According to DFT-HSE06, a (100) slab of orthorhombic BaCuSbSn in Cmcm (11.8 Å film) (remark: doubtful: it includes the strain energy of another functional's geometry) has a surface energy of 0.7 J/m².

At the BEEF-vdW level, tetragonal Ir3Rh in P4/mmm shows a density of states within about 0.4 eV of the Fermi level of 1.063 states/eV per atom.

According to DFT-PBEsol, a (110) slab of tetragonal CuRu2Sc3 in P4/mmm (6.8 Å film) (remark: doubtful) has a density of states within about 0.2 eV of the Fermi level of 0.900 states/eV per atom.

At the DFT-r2SCAN level, VMoPt14 in P4/mmm shows a lattice constant a of 5.523 Å and a lattice constant c of 7.942 Å.